First-principles data

* RbMnThSe3 in Cmcm, orthorhombic: r²SCAN+rVV10 local magnetic moment on Mn 3.85 μB, local magnetic moment on Th -0.09 μB